crystal & case & method & remark & oxygen K-edge XAS onset (0.25 Mb cross-section threshold) [eV] & O K-edge XAS centroid (528–548 eV) [eV] & photon energy of the 1st of 2 absorption maxima at the oxygen K edge [eV] & O K-edge NEXAFS peak energy (2nd peak out of 2) [eV] \\
\hline
low-density amorphous InGaZnO4 (5.53 g/cm³) & O atom (neighbours In at 2.10 Å (which has 5 O), In at 2.17 Å (5 O), In at 2.26 Å (6 O), In at 2.35 Å (6 O); 2.31 Å from the defect) at an O vacancy (charge +2; the missing O was bonded to 2 In and 2 Ga; nearest metals In at 2.3 Å, Ga at 2.5 Å, In at 2.6 Å, Ga at 3.0 Å and Ga at 3.3 Å), 1 eV broadening, energy scale calibrated to ZnO's measured peak & r2SCAN with a full core hole & such values missed their lab check; a learned potential made the glass & 531.73 & 537.81 & 533.1 & 538.2 \\